Formula	Symmetry	System	Method	Remark	Electron work function [eV]	measured
Co₂GaAl₂	P3m1	(112̄0)-oriented surface, t_film = 8.0 Å	PBEsol	-	4.73	-
CaF2-type NiSi₂	-	(111)-oriented surface, t_film = 9.3 Å	vdW-DF-cx	-	4.47	NiSi2 (Fm-3m): work function = 5.03 eV
ScAg₂	-	film with its surfaces parallel to the (100) planes, roughly 7 Å in thickness, outermost Ag sites occupied by Au	PBEsol	-	3.93	-
MoSSe	P6₃mc	isolated sheet, 4-layer stack	PBE+D3(BJ)	doubtful	3.60	-
Zr	Fm-3m	(111) surface, 7.7 Å film	PBEsol	-	4.44	Zr (P63/mmc): work function = 4.05 eV (thermionic)
Ag₃O₄	P2₁/c	(010)-oriented surface, t_film = 9.2 Å	LDA	-	6.47	-
SnCuO₂	P4mm	isolated sheet, 3-layer stack	LDA	doubtful	4.88	-
D023 ZrAl₃	-	(100)-oriented surface, t_film = 10.0 Å	PBE	-	4.29	ZrAl3 (phase not stated): work function = 3.31 eV (1400 K, approximate)
AuCuBi	P4/nmm	(100) surface, 10.5 Å film	PBEsol	-	4.56	-
Ni2GeSi	-	(100) film, about 9 Å thick, with Pd for the outermost Ge	r²SCAN	-	4.81	-
ordered Ta₀.₂₅Nb₀.₇₅N	P6̄m2	(112̄0)-oriented surface, t_film = 7.4 Å	r²SCAN	-	3.99	-
RuO2	P42/mnm	(100) surface, 8.9 Å film	PBEsol	-	5.65	RuO2 (P42/mnm): work function = 4.95 eV (uniformly oxidised above 600 C)